First-principles data

Calculations on alpha-Ti [P63/mmc] (+0.5% uniaxial strain along [1-100]) with DFT (LDA) (remark: doubtful) yield a Fermi velocity averaged over the Fermi surface of 2.541 10⁵ m/s. Calculations on VAlGe2 [No. 160] (at p = 5 GPa) with DFT (LDA) yield a Fermi velocity averaged over the Fermi surface of 2.316 10⁵ m/s. Calculations on HfZrN2 [P-6m2] with DFT-PBE (remark: doubtful) yield a Fermi velocity averaged over the Fermi surface of 4.740 10⁵ m/s. With r²SCAN+rVV10, we obtain for platinum ditelluride (PtTe2) [No. 164] (remark: doubtful) a Fermi velocity averaged over the Fermi surface of 5.315 10⁵ m/s. With WC, we obtain for Ga2Li [No. 191] (remark: doubtful) a Fermi velocity averaged over the Fermi surface of 9.106 10⁵ m/s. Calculations on simple cubic tin with DFT (LDA) yield a Fermi velocity averaged over the Fermi surface of 13.53 10⁵ m/s. Calculations on IrCu2 [P-3m1] (-1.5% biaxial strain in the (0001) plane) with DFT-PBE (remark: doubtful) yield a Fermi velocity averaged over the Fermi surface of 4.640 10⁵ m/s. With DFT (r2SCAN), we obtain for ScNi [No. 221] (+1.5% equibiaxial strain in (001)) a Fermi velocity averaged over the Fermi surface of 6.364 10⁵ m/s, a total energy per atom referenced to zero strain of 3.679 meV per atom and an average in-plane stress (tensile positive) of 2.432 GPa.